When a surface O atom (bonded to H and Si, and to Al of the adsorbate; donating an H bond to O; level with the adsorbate-free surface's top heavy atom) beside intact adsorbed AlEt3 on (OH + H)/Si(100)-(2×1) (one pair per dimer, all OH on one side of the row) (surface coverage 0.85 nm⁻²) is calculated with PBEsol ΔSCF on r2SCAN+rVV10 geometries (remark: its lab check passed, but had no case like this), the O 1s XPS binding energy referred to the vacuum level of the surface before adsorption and calibrated to a single measured peak is 537.27 eV.

We ran HSE06 ΔSCF on r2SCAN+rVV10 geometries on an O atom (in a molecule with no bond to the surface; bonded to H and C; donating an H bond to O) of intact adsorbed tBuCOOH on OH-terminated amorphous SiO₂ (4.1 OH nm⁻²) (surface coverage 0.69 nm⁻²) (remark: its lab check passed, but had no case like this; one small patch, and a learned potential made the glass; the surface is metastable, as it has a lower form) and found that its O 1s XPS binding energy referred to the vacuum level of the surface before adsorption and calibrated to a single measured peak is 539.48 eV and its ΔBE(O 1s) vs. the substrate peak is 1.31 eV.

When an O atom (in C6H15O3Si; bonded to C and Si, and to Hf of the surface; one of 2 alike) of the adsorbed product of the step O-H* + Si(OEt)4 → O-Si(OEt)3* + EtOH on hydroxylated monoclinic HfO2(-111), with 2.3 terminal OH and 2.3 bridging OH per nm² (coverage 0.76 per nm²) is calculated with PBEsol ΔSCF on r2SCAN+rVV10 geometries (remark: its lab check passed, but had no case like this; the product may have lower forms), the O 1s XPS binding energy referred to the vacuum level of the surface before adsorption and calibrated to a single measured peak is 537.28 eV and the ΔBE(O 1s) vs. the substrate peak is 1.93 eV.

When an O atom (bonded to O, and to Ti of the surface; one of 2 alike) of intact adsorbed O2 on bare TiN (100) substrate (surface coverage 0.86 nm⁻²) is calculated with RPBE ΔSCF on r2SCAN+rVV10 geometries (remark: its lab check passed, but had no case like this), the O 1s BE (vs. E_F, one-point calibration to experiment) is 531.08 eV.

When an O atom (bonded to 4 Ti at 2.00 to 2.31 Å; 0.3 Å from the defect's centre; 0.3 Å into the electrode from the electrode's outer plane) at an N vacancy (in the electrode's outer plane) in a stack of stack of HfO₂ (monoclinic, (010) orientation) between TiN(001) electrodes with its oxygen content raised by 7.5 atoms/nm² is calculated with LAK ΔSCF on r2SCAN geometries (remark: atoms' shifts narrowly missed their lab check; one small model of the interface; includes a wider rearrangement of the stack; atoms move off their sites), the O 1s BE (vs. E_F, calibrated to one measured line) is 530.22 eV.

We ran r2SCAN ΔSCF on HSE06 geometries on the mean line of the regular O atoms inside the amorphous SiO2 in a stack of SiO2 on relaxed Si0.5Ge0.5(001) (remark: one small model of the interface; the alloy is an ordered stand-in) and found that its energy separation between the O 1s core level and the Si₀.₅Ge₀.₅ VBM, after calibration to one experimental XPS peak is 533.07 eV.

We ran HSE06 ΔSCF on r2SCAN+rVV10 geometries on an O atom (bonded to C; accepting an H bond from O) of gaseous acetylacetone (enol) (Hacac) (in the isolated-molecule limit) and found that its binding energy E_b of the oxygen 1s level with respect to the vacuum level on a scale anchored to one measured peak is 537.19 eV and its O 1s BE shift from O with 2 bonded H neighbors in H₂O vapor is -2.71 eV.

We ran PBEsol ΔSCF on r2SCAN+rVV10 geometries on an O atom (bonded to H and C; donating an H bond to O) of gaseous trifluoroacetylacetone (enol) (Htfac) (in the isolated-molecule limit) and found that its binding energy E_b of the oxygen 1s level with respect to the vacuum level on a scale anchored to one measured peak is 539.59 eV and its O 1s BE shift from O with 2 bonded H neighbors in H₂O vapor is -0.31 eV.

We ran r2SCAN ΔSCF on an O atom (bonded to 2 Al at 1.81 Å and 1 W at 2.12 Å; 2.1 Å into the amorphous Al2O3 from the electrode's outer plane) in a stack of metal-insulator-metal structure with W(110) electrodes and an amorphous Al₂O₃ dielectric (remark: atoms' shifts narrowly missed their lab check; one small model of the interface; the stack has a lower, rebuilt form; the oxide's binding energies are probably too high) and found that its O 1s BE (vs. E_F, calibrated to one measured line) is 530.45 eV.

We ran HSE06 ΔSCF on r2SCAN+rVV10 geometries on an O atom (bonded to O and Si of the surface) of reacted atomic O (turned into HO2 (with OH from the slab, on Si)) on 4H-SiC(0001):OH (all top Si atoms singly terminated) (surface coverage 1.02 nm⁻²) (remark: an idealized termination; other products may be lower; less sure, as electrons probably drifted into a level that the hole pulls down) and found that its O 1s XPS binding energy referred to the vacuum level of the surface before adsorption and calibrated to a single measured peak is 537.64 eV.

We ran r2SCAN ΔSCF on r2SCAN+rVV10 geometries on an O atom (bonded to H and C, and to Al of the surface; donating an H bond to O) of intact adsorbed acetylacetone (enol) on bare RuAl (110) substrate (surface coverage 1.00 nm⁻²) (remark: its lab check passed, but had no case like this) and found that its O 1s BE (vs. E_F, one-point calibration to experiment) is 532.56 eV.

We ran r2SCAN ΔSCF on r2SCAN+rVV10 geometries on a surface O atom (bonded to 3 Al, and to Hf of the adsorbate; 1.8 Å below the adsorbate-free surface's top heavy atom) beside intact adsorbed HfCl4 on OH-terminated amorphous Al₂O₃ (7.2 OH nm⁻²) (surface coverage 0.90 nm⁻²) (remark: its lab check passed, but had no case like this; one small patch, and a learned potential made the glass; the surface is metastable, as it has a lower form; a bond of the surface opens) and found that its O 1s XPS binding energy referred to the vacuum level of the surface before adsorption and calibrated to a single measured peak is 535.97 eV, its ΔBE(O 1s) vs. the substrate peak is -0.06 eV, its initial-state term of ΔE_B(O 1s) relative to the substrate line is 0.13 eV and its O 1s final-state shift vs. the substrate line is -0.19 eV.

When a surface O atom (bonded to 3 Mo, and to Ga of the adsorbate; 0.1 Å above the adsorbate-free surface's top heavy atom) beside intact adsorbed GaMe3 on 0.5 ML O(3-fold hollow)/Mo(110)-(2×1) (surface coverage 0.89 nm⁻²) is calculated with r2SCAN ΔSCF on r2SCAN+rVV10 geometries (remark: its lab check passed, but had no case like this; at best metastable, as a reacted form is lower), the O 1s BE (vs. E_F, one-point calibration to experiment) is 530.58 eV.

When a surface O atom (bonded to 3 Ir, and to Sn of the adsorbate; level with the adsorbate-free surface's top heavy atom) beside intact adsorbed Sn(NMe2)4 on Ir(111) surface with a 1/4 ML (2×2) oxygen overlayer in fcc hollow sites (surface coverage 0.98 nm⁻²) is calculated with RPBE ΔSCF on r2SCAN+rVV10 geometries (remark: its lab check passed, but had no case like this; partly dissociated, with a bond stretched by over 18%), the O 1s BE (vs. E_F, one-point calibration to experiment) is 530.50 eV.

We ran PBEsol ΔSCF on r2SCAN+rVV10 geometries on a surface O atom (bonded to H and 2 Ga; 0.4 Å below the adsorbate-free surface's top heavy atom) beside reacted EtSH (split into C2H5S (on Zn) and H (on O)) on InGaZnO₄ (amorphous, bare surface) (surface coverage 0.86 nm⁻²) (remark: its lab check passed, but had no case like this; one small patch, and a learned potential made the glass; other products may be lower) and found that its O 1s XPS binding energy referred to the vacuum level of the surface before adsorption and calibrated to a single measured peak is 539.05 eV and its ΔBE(O 1s) vs. the substrate peak is 2.97 eV.

We ran r2SCAN ΔSCF on r2SCAN+rVV10 geometries on an O atom (bonded to H and C) of gaseous formic acid (HCOOH) (isolated molecule) and found that its binding energy E_b of the oxygen 1s level with respect to the vacuum level on a scale anchored to one measured peak is 540.75 eV, its O 1s BE shift from O with 2 bonded H neighbors in H₂O vapor is 0.86 eV, its initial-state O 1s chemical shift referenced to O bonded to 2 H atoms in the free H₂O molecule is 1.72 eV and its screening term in ΔE_B(O 1s) relative to O bound to 2 H in H₂O(g) is -0.86 eV.

When an O atom (bonded to 3 Zr at 2.08 to 2.16 Å; 4.2 Å into the monoclinic ZrO2(010) from the electrode's outer plane) in a stack of monoclinic ZrO2(010) between TiN(001) electrodes with 5.5 more O per nm² is calculated with r2SCAN ΔSCF (remark: atoms' shifts narrowly missed their lab check; one small model of the interface; the oxide's binding energies are probably too high), the O 1s BE (vs. E_F, calibrated to one measured line) is 530.20 eV.

We ran r2SCAN ΔSCF on an O atom (bonded to 2 Hf at 2.06 to 2.07 Å and 1 Pt at 2.21 Å; 2.3 Å into the amorphous HfO2 from the electrode's outer plane) in a stack of amorphous HfO2 between Pt(111) electrodes (remark: atoms' shifts narrowly missed their lab check; one small model of the interface; the stack has a lower, rebuilt form; the oxide's binding energies are probably too high) and found that its O 1s BE (vs. E_F, calibrated to one measured line) is 529.13 eV.

We ran RPBE ΔSCF on r2SCAN+rVV10 geometries on an O atom (in C5MoO5; bonded to C; O-C 1.14 Å; one of 2 alike) of the adsorbed product of the step Mo(CO)6 → Mo(CO)5* + CO* on pristine Pt(111) (surface coverage 0.94 nm⁻²) (remark: its lab check passed, but had no case like this; the program warned about the relaxation's electronic state; the product may have lower forms) and found that its O 1s BE (vs. E_F, one-point calibration to experiment) is 531.98 eV.

We ran HSE06 ΔSCF on r2SCAN+rVV10 geometries on a surface O atom (bonded to 2 Zr, and to Hf of the adsorbate; 0.3 Å below the adsorbate-free surface's top heavy atom) beside the adsorbed product of the step O-H* + HfCl4 → O-HfCl3* + HCl on hydroxyl-covered monoclinic ZrO₂(1̄11) with a bridging OH density of 4.5 × 10¹⁴ cm⁻² (surface coverage 0.75 nm⁻²) (remark: its lab check passed, but had no case like this; the product may have lower forms) and found that its O 1s XPS binding energy referred to the vacuum level of the surface before adsorption and calibrated to a single measured peak is 534.39 eV and its ΔBE(O 1s) vs. the substrate peak is -0.24 eV.

When a surface O atom (bonded to 2 H and Zn; donating an H bond to O, donating an H bond to S; 0.6 Å above the adsorbate-free surface's top heavy atom) beside reacted EtSH (split into C2H5S (on Zn) and H (on O)) on hydroxyl-terminated wurtzite ZnO(0001) with bridging OH at a surface density of 5.6 nm⁻² (surface coverage 0.92 nm⁻²) is calculated with r2SCAN ΔSCF on r2SCAN+rVV10 geometries (remark: its lab check passed, but had no case like this; the slab has an unscreened polarization field; the slab's own field lowers the top's lines by roughly 0.2 eV against the substrate's; other products may be lower), the O 1s XPS binding energy referred to the vacuum level of the surface before adsorption and calibrated to a single measured peak is 535.90 eV, the ΔBE(O 1s) vs. the substrate peak is 2.62 eV and the initial-state term of ΔE_B(O 1s) relative to the substrate line is 1.05 eV.

When an O atom (in ClMoO2; bonded to Mo, and to Ti of the surface) of the adsorbed product of the step O-H* + MoO2Cl2 → O-MoO2Cl* + HCl on TiO₂(001) (anatase, hydroxylated, terminal OH at 4.7 nm⁻²) (surface coverage 0.78 nm⁻²) is calculated with HSE06 ΔSCF on r2SCAN+rVV10 geometries (remark: its lab check passed, but had no case like this; the real surface's full reconstruction is left out; the product may have lower forms), the O 1s XPS binding energy referred to the vacuum level of the surface before adsorption and calibrated to a single measured peak is 536.27 eV and the ΔBE(O 1s) vs. the substrate peak is 0.52 eV.

We ran PBEsol ΔSCF on r2SCAN+rVV10 geometries on an O atom (bonded to H and C, and to Ni of the surface) of intact adsorbed HCOOH on NiSi(010) (clean surface, Pnma indexing, b = shortest axis) (surface coverage 0.89 nm⁻²) (remark: its lab check passed, but had no case like this; the thin slab distorts; the surface is metastable, as it has a lower form) and found that its O 1s BE (vs. E_F, one-point calibration to experiment) is 532.93 eV.

We ran r2SCAN ΔSCF on r2SCAN+rVV10 geometries on an O atom (bonded to C, and to Si of the surface; accepting an H bond from O) of intact adsorbed acetylacetone (enol) on bare CoSi2(111), ending in a Si-Co-Si trilayer (coverage 0.91 per nm²) (remark: its lab check passed, but had no case like this) and found that its O 1s BE (vs. E_F, one-point calibration to experiment) is 531.19 eV.

We ran RPBE ΔSCF on r2SCAN+rVV10 geometries on an O atom (bonded to C, and to Ti of the surface) of intact adsorbed hexafluoroacetylacetone (enol) on pristine (001) facet of C54-type TiSi₂ (surface coverage 0.64 nm⁻²) (remark: its lab check passed, but had no case like this; the thin slab distorts; the surface is metastable, as it has a lower form) and found that its O 1s BE (vs. E_F, one-point calibration to experiment) is 531.64 eV.

We ran r2SCAN ΔSCF on r2SCAN+rVV10 geometries on a surface O atom (bonded to 2 H and 3 Mg; donating an H bond to Cl, donating 2 H bonds to O; 0.2 Å above the adsorbate-free surface's top heavy atom) beside reacted HCl (split into Cl (with no bond to the surface) and H (on O)) on hydroxylated MgO(111) substrate with 13.1 × 10¹⁴ bridging OH groups/cm² (surface coverage 1.09 nm⁻²) (remark: its lab check passed, but had no case like this; other products may be lower) and found that its O 1s XPS binding energy referred to the vacuum level of the surface before adsorption and calibrated to a single measured peak is 536.07 eV, its ΔBE(O 1s) vs. the substrate peak is 3.84 eV, its initial-state term of ΔE_B(O 1s) relative to the substrate line is 3.06 eV and its O 1s final-state shift vs. the substrate line is 0.78 eV.

We ran RPBE ΔSCF on r2SCAN+rVV10 geometries on an O atom (bonded to C; O-C 1.14 Å; one of 2 alike) of intact adsorbed dicobalt hexacarbonyl tert-butylacetylene on pristine Rh(111) (surface coverage 1.01 nm⁻²) (remark: its lab check passed, but had no case like this; at best metastable, as a reacted form is lower) and found that its O 1s BE (vs. E_F, one-point calibration to experiment) is 532.65 eV.

When an O atom (bonded to 2 Hf at 1.92 to 1.96 Å with an angle of 110°; 2.4 Å into the monoclinic HfO2(001) from the electrode's outer plane) in a stack of TaC(001)/monoclinic HfO₂(001)/TaC(001) is calculated with r2SCAN ΔSCF (remark: atoms' shifts narrowly missed their lab check; one small model of the interface; the oxide's binding energies are probably too high), the O 1s BE (vs. E_F, calibrated to one measured line) is 530.65 eV.

When an O atom (bonded to C, and to Cu of the surface) of intact adsorbed HCOOH on bare Cu(111) (coverage 1.14 per nm²) is calculated with r2SCAN ΔSCF on r2SCAN+rVV10 geometries, the O 1s BE (vs. E_F, one-point calibration to experiment) is 532.27 eV.

We ran PBEsol ΔSCF on r2SCAN+rVV10 geometries on an O atom (bonded to C and Al; one of 3 alike) of gaseous trimethoxoaluminium (Al(OMe)3) (in the isolated-molecule limit) (remark: its lab check passed, but lacked some of these elements) and found that its binding energy E_b of the oxygen 1s level with respect to the vacuum level on a scale anchored to one measured peak is 537.69 eV and its O 1s BE shift from O with 2 bonded H neighbors in H₂O vapor is -2.21 eV.